DFT results

Formula	System	Method	Remark	Xe 3d5/2 CLS in the initial-state approximation, relative to Xe bonded to 2 F in an isolated XeF2 molecule [eV]
pristine β-Si3N4(0001)	Xe atom (bonded to Si of the surface) of reacted XeF2 (split into Xe (on Si) and 2 × F (on Si)), coverage 0.67 per nm²	r2SCAN ΔSCF on r2SCAN+rVV10 geometries	not checked against measurements; the surface is metastable, as it has a lower form; other products may be lower	-1.88